DFT results

Q: What does PET-OMat-S (machine-learned potential) give for Fe2Mn (Fmmm, orthorhombic)?
A: The E_f is 0.05 eV atom⁻¹.

Q: What does DFT (PBE) give for As2Bi2CsPd2Rb3 (Amm2, orthorhombic)?
A: The E_f is -0.44 eV atom⁻¹.

Task: estimate the rev-vdW-DF2 result for TaInPI (P3m1).
Answer: E_f -0.29 eV atom⁻¹

Q: What does DFT (LDA) give for BeCdHgSe3 (P3m1) (remark: doubtful: it includes the strain energy of another functional's geometry)?
A: The E_f is -0.40 eV atom⁻¹.

Task: estimate the SevenNet-0 (machine-learned potential) result for Ga2NbV5 (P-4m2, tetragonal).
Answer: E_f -0.17 eV atom⁻¹

Task: estimate the DFT (r2SCAN) result for HfNbO8Ti2 (P422, tetragonal) (remark: doubtful: it includes the strain energy of another functional's geometry).
Answer: E_f -3.25 eV atom⁻¹

Q: What does DFT (r2SCAN) give for Cd2SeTe (P3m1)?
A: The E_f is -0.64 eV atom⁻¹.

Task: estimate the PET-OMat-S (machine-learned potential) result for Al5V2 (P4/mbm, tetragonal).
Answer: E_f -0.22 eV atom⁻¹

Q: What does SevenNet-l3i5 (machine-learned potential) give for HfN5Ti2VZr (Imm2, orthorhombic)?
A: The E_f is -1.57 eV atom⁻¹.

Q: What does PET-MAD-S 1.6 (machine-learned potential) give for ordered W0.5Mo0.5 (Cmmm, orthorhombic)?
A: The E_f is 0.00 eV atom⁻¹.

Task: estimate the SevenNet-l3i5 (machine-learned potential) result for Hf2NiPt5Si8 (Pm, monoclinic).
Answer: E_f -0.61 eV atom⁻¹

Q: What does DFT (PBEsol) give for Be3Cd2Mg3S8 (Cmm2, orthorhombic)?
A: The E_f is -1.03 eV atom⁻¹.

Q: What does SevenNet-0 (machine-learned potential) give for 2H-SnS2 (P-3m1) (remark: doubtful: it includes the strain energy of another functional's geometry)?
A: The E_f is -0.36 eV atom⁻¹.
Experiment gives it a formation enthalpy of -149.8 kJ/mol (berndtite, 298 K).

Task: estimate the PET-MAD-S 1.6 (machine-learned potential) result for As2Ga4PSb (R3m, rhombohedral).
Answer: E_f -0.37 eV atom⁻¹

Q: What does PBE+D4 give for In3SSe2 (Cm, monoclinic) (remark: doubtful: it includes the strain energy of another functional's geometry)?
A: The E_f is -0.51 eV atom⁻¹.

Task: estimate the PET-OMAD-S (machine-learned potential) result for Br6CsPb2Tl (Pmn2_1, orthorhombic).
Answer: E_f -1.19 eV atom⁻¹